Calculated properties

Calculations on Ti2InAl (I-4m2) with PBEsol yield an enthalpy of formation of -0.3 eV/atom. With r2SCAN, we obtain for Pb2SiGeC2 (P3m1) an enthalpy of formation of 0.8 eV/atom. With MACE-MPA-0 (machine-learned potential), we obtain for Ag2Ga2S3Te (C2, No. 5) an enthalpy of formation of -0.4 eV/atom. Calculations on GaBP2 (P3m1) with SOGGA11 yield an enthalpy of formation of -0.1 eV/atom.